crystal, functional, theoretical bandgap energy [eV], experimental value
monoclinic ZnMoO₄, HSE06, 3.6, band gap = 3.22 eV (wolframite)